GGA-PBEsol run on Pd6Si (space group P4/mmm) finished: elastic modulus C33 = 267.4 GPa, elastic modulus C44 = 64.26 GPa, Hill-averaged Poisson ratio = 0.354, polycrystalline P-wave velocity = 5.074 km s⁻¹, transverse acoustic velocity v_T in polycrystalline form = 2.410 km s⁻¹, Debye temperature from elastic wave velocities = 329.1 K
r²SCAN run on Al5NbTa2 (space group I4/mmm) finished: elastic modulus C33 = 206.3 GPa, elastic modulus C44 = 112.9 GPa, Hill-averaged Poisson ratio = 0.281
r²SCAN run on GaHf4GeB2 (space group P-6m2), at the lattice parameters of Hf4GaGeC2 finished: elastic modulus C33 = 264.8 GPa, elastic modulus C44 = 111.0 GPa, Hill-averaged Poisson ratio = 0.265, polycrystalline P-wave velocity = 5.057 km s⁻¹, transverse acoustic velocity v_T in polycrystalline form = 2.861 km s⁻¹, Debye temperature from elastic wave velocities = 375.8 K
GGA-PBEsol run on Ti2CoNi2Si4 (space group P-3m1) finished: elastic modulus C33 = 226.9 GPa, elastic modulus C44 = 38.51 GPa, Hill-averaged Poisson ratio = 0.362, polycrystalline P-wave velocity = 6.747 km s⁻¹, transverse acoustic velocity v_T in polycrystalline form = 3.141 km s⁻¹, Debye temperature from elastic wave velocities = 440.7 K
GGA-PBEsol run on AuBa2O2Br (space group R-3m) finished: elastic modulus C33 = 63.82 GPa, elastic modulus C44 = 11.54 GPa, Hill-averaged Poisson ratio = 0.363, polycrystalline P-wave velocity = 3.229 km s⁻¹, transverse acoustic velocity v_T in polycrystalline form = 1.499 km s⁻¹, Debye temperature from elastic wave velocities = 168.3 K
GGA-PBEsol run on TiCr2RuC2 (space group P63/mmc) finished: elastic modulus C33 = 531.5 GPa, elastic modulus C44 = 97.86 GPa, Hill-averaged Poisson ratio = 0.302, polycrystalline P-wave velocity = 7.808 km s⁻¹, transverse acoustic velocity v_T in polycrystalline form = 4.156 km s⁻¹, Debye temperature from elastic wave velocities = 636.6 K
GGA-PBEsol run on FeOsCaP2 (space group I-4m2) finished: elastic modulus C33 = 143.0 GPa, elastic modulus C44 = 87.44 GPa, Hill-averaged Poisson ratio = 0.202, polycrystalline P-wave velocity = 5.654 km s⁻¹, transverse acoustic velocity v_T in polycrystalline form = 3.455 km s⁻¹, Debye temperature from elastic wave velocities = 460.6 K
GGA-PBEsol run on LuOF (space group R-3m) finished: elastic modulus C33 = 214.6 GPa, elastic modulus C44 = 86.80 GPa, Hill-averaged Poisson ratio = 0.306, polycrystalline P-wave velocity = 5.094 km s⁻¹, transverse acoustic velocity v_T in polycrystalline form = 2.692 km s⁻¹, Debye temperature from elastic wave velocities = 388.4 K
r²SCAN run on LiBaSi (space group P63/mmc) (remark: doubtful: it relaxed to a cell whose proportions differ from the given one's by over 8%) finished: elastic modulus C33 = 27.22 GPa, elastic modulus C44 = 11.81 GPa, Hill-averaged Poisson ratio = 0.379, polycrystalline P-wave velocity = 3.425 km s⁻¹, transverse acoustic velocity v_T in polycrystalline form = 1.510 km s⁻¹, Debye temperature from elastic wave velocities = 164.6 K
GGA-PBEsol run on KLiNb2Se6 (space group R3) finished: elastic modulus C33 = 22.64 GPa, elastic modulus C44 = 1.83 GPa, Hill-averaged Poisson ratio = 0.323
GGA-PBEsol run on niobium oxide arsenate (space group P4/nmm) finished: elastic modulus C33 = 125.7 GPa, elastic modulus C44 = 43.44 GPa, Hill-averaged Poisson ratio = 0.283, polycrystalline P-wave velocity = 6.247 km s⁻¹, transverse acoustic velocity v_T in polycrystalline form = 3.437 km s⁻¹, Debye temperature from elastic wave velocities = 485.3 K
GGA-PBEsol run on LiNi2AgSc4 (space group R-3m) finished: elastic modulus C33 = 128.7 GPa, elastic modulus C44 = 34.23 GPa, Hill-averaged Poisson ratio = 0.333, polycrystalline P-wave velocity = 5.128 km s⁻¹, transverse acoustic velocity v_T in polycrystalline form = 2.564 km s⁻¹, Debye temperature from elastic wave velocities = 333.1 K
r²SCAN run on Al3CoNb2 (space group R-3m) finished: elastic modulus C33 = 311.9 GPa, elastic modulus C44 = 115.6 GPa, Hill-averaged Poisson ratio = 0.235, polycrystalline P-wave velocity = 7.245 km s⁻¹, transverse acoustic velocity v_T in polycrystalline form = 4.266 km s⁻¹, Debye temperature from elastic wave velocities = 574.3 K
GGA-PBEsol run on Hf3Te (space group I-4) finished: elastic modulus C33 = 213.7 GPa, elastic modulus C44 = 37.51 GPa, Hill-averaged Poisson ratio = 0.340, polycrystalline P-wave velocity = 3.778 km s⁻¹, transverse acoustic velocity v_T in polycrystalline form = 1.858 km s⁻¹, Debye temperature from elastic wave velocities = 223.6 K
r²SCAN run on Nb3TiSi2Sn2 (space group P3m1) finished: elastic modulus C33 = 194.1 GPa, elastic modulus C44 = 124.1 GPa, Hill-averaged Poisson ratio = 0.291, polycrystalline P-wave velocity = 5.576 km s⁻¹, transverse acoustic velocity v_T in polycrystalline form = 3.025 km s⁻¹, Debye temperature from elastic wave velocities = 376.3 K
r²SCAN run on Cd3Mg2S5 (space group I-4m2) finished: elastic modulus C33 = 71.66 GPa, elastic modulus C44 = 27.72 GPa, Hill-averaged Poisson ratio = 0.360, polycrystalline P-wave velocity = 4.761 km s⁻¹, transverse acoustic velocity v_T in polycrystalline form = 2.226 km s⁻¹, Debye temperature from elastic wave velocities = 257.7 K
GGA-PBEsol run on Pb7Nb10 (space group P-31m) finished: elastic modulus C33 = 133.5 GPa, elastic modulus C44 = 57.13 GPa, Hill-averaged Poisson ratio = 0.326, polycrystalline P-wave velocity = 3.965 km s⁻¹, transverse acoustic velocity v_T in polycrystalline form = 2.015 km s⁻¹, Debye temperature from elastic wave velocities = 245.2 K
GGA-PBEsol run on zinc hexafluorozirconate (space group P-31c) finished: elastic modulus C33 = 81.49 GPa, elastic modulus C44 = 37.73 GPa, Hill-averaged Poisson ratio = 0.105, polycrystalline P-wave velocity = 3.820 km s⁻¹, transverse acoustic velocity v_T in polycrystalline form = 2.538 km s⁻¹, Debye temperature from elastic wave velocities = 342.4 K
GGA-PBEsol run on Nb8Au (space group I4/mmm) finished: elastic modulus C33 = 274.6 GPa, elastic modulus C44 = 52.88 GPa, Hill-averaged Poisson ratio = 0.372, polycrystalline P-wave velocity = 5.125 km s⁻¹, transverse acoustic velocity v_T in polycrystalline form = 2.310 km s⁻¹, Debye temperature from elastic wave velocities = 298.9 K
GGA-PBEsol run on CaK2H4 (space group I4/mmm) finished: elastic modulus C33 = 43.16 GPa, elastic modulus C44 = 12.91 GPa, Hill-averaged Poisson ratio = 0.217, polycrystalline P-wave velocity = 5.176 km s⁻¹, transverse acoustic velocity v_T in polycrystalline form = 3.112 km s⁻¹, Debye temperature from elastic wave velocities = 384.8 K
GGA-PBEsol run on Al3CoNi (space group P3m1) finished: elastic modulus C33 = 303.5 GPa, elastic modulus C44 = 88.87 GPa, Hill-averaged Poisson ratio = 0.249, polycrystalline P-wave velocity = 7.320 km s⁻¹, transverse acoustic velocity v_T in polycrystalline form = 4.231 km s⁻¹, Debye temperature from elastic wave velocities = 588.8 K
HSE run on Ag7Rh (space group Fm-3m) finished: elastic modulus C33 = 126.4 GPa, elastic modulus C44 = 48.59 GPa, Hill-averaged Poisson ratio = 0.362, polycrystalline P-wave velocity = 3.748 km s⁻¹, transverse acoustic velocity v_T in polycrystalline form = 1.744 km s⁻¹, Debye temperature from elastic wave velocities = 227.2 K
HSE run on HfSc2SrO6 (space group R-3) finished: elastic modulus C33 = 245.2 GPa, elastic modulus C44 = 61.99 GPa, Hill-averaged Poisson ratio = 0.280, polycrystalline P-wave velocity = 6.712 km s⁻¹, transverse acoustic velocity v_T in polycrystalline form = 3.713 km s⁻¹, Debye temperature from elastic wave velocities = 511.1 K
r²SCAN+rVV10 run on BSe (space group R3m) finished: elastic modulus C33 = 34.28 GPa, elastic modulus C44 = 9.59 GPa, Hill-averaged Poisson ratio = 0.199
r²SCAN run on AlCdPd2Sr (space group I-4m2), at the lattice parameters of SrPd2GaAl finished: elastic modulus C33 = 148.2 GPa, elastic modulus C44 = 27.84 GPa, Hill-averaged Poisson ratio = 0.400, polycrystalline P-wave velocity = 4.271 km s⁻¹, transverse acoustic velocity v_T in polycrystalline form = 1.742 km s⁻¹, Debye temperature from elastic wave velocities = 215.7 K
r²SCAN run on ZrHf3C2Te2 (space group P3m1) finished: elastic modulus C33 = 288.4 GPa, elastic modulus C44 = 113.1 GPa, Hill-averaged Poisson ratio = 0.220, polycrystalline P-wave velocity = 5.172 km s⁻¹, transverse acoustic velocity v_T in polycrystalline form = 3.099 km s⁻¹, Debye temperature from elastic wave velocities = 391.5 K
GGA-PBEsol run on HgCd2MgS4 (space group P3m1), at the lattice parameters of MgCd2HgSe4 finished: elastic modulus C33 = 62.67 GPa, elastic modulus C44 = 16.88 GPa, Hill-averaged Poisson ratio = 0.242, polycrystalline P-wave velocity = 3.617 km s⁻¹, transverse acoustic velocity v_T in polycrystalline form = 2.110 km s⁻¹, Debye temperature from elastic wave velocities = 229.7 K
GGA-PBEsol run on HfNi6Ge4 (space group P-6m2) finished: elastic modulus C33 = 267.8 GPa, elastic modulus C44 = 78.14 GPa, Hill-averaged Poisson ratio = 0.350, polycrystalline P-wave velocity = 5.270 km s⁻¹, transverse acoustic velocity v_T in polycrystalline form = 2.533 km s⁻¹, Debye temperature from elastic wave velocities = 362.2 K
GGA-PBEsol run on SrRh4P3 (space group P4/mmm) finished: elastic modulus C33 = 123.4 GPa, elastic modulus C44 = 47.60 GPa, Hill-averaged Poisson ratio = 0.274, polycrystalline P-wave velocity = 5.298 km s⁻¹, transverse acoustic velocity v_T in polycrystalline form = 2.958 km s⁻¹, Debye temperature from elastic wave velocities = 387.7 K
r²SCAN run on Ni3PtLa2 (space group R-3m) finished: elastic modulus C33 = 175.5 GPa, elastic modulus C44 = 37.94 GPa, Hill-averaged Poisson ratio = 0.354, polycrystalline P-wave velocity = 4.093 km s⁻¹, transverse acoustic velocity v_T in polycrystalline form = 1.944 km s⁻¹, Debye temperature from elastic wave velocities = 251.8 K
GGA-PBEsol run on Mg2Ir3Ga (space group R-3m), on the lattice of Mg2Co3Ga finished: elastic modulus C33 = 432.8 GPa, elastic modulus C44 = 76.46 GPa, Hill-averaged Poisson ratio = 0.403, polycrystalline P-wave velocity = 5.741 km s⁻¹, transverse acoustic velocity v_T in polycrystalline form = 2.311 km s⁻¹, Debye temperature from elastic wave velocities = 327.4 K
GGA-PBEsol run on Bi5InBa2 (space group I4mm) finished: elastic modulus C33 = 39.89 GPa, elastic modulus C44 = 22.53 GPa, Hill-averaged Poisson ratio = 0.304, polycrystalline P-wave velocity = 2.526 km s⁻¹, transverse acoustic velocity v_T in polycrystalline form = 1.341 km s⁻¹, Debye temperature from elastic wave velocities = 140.1 K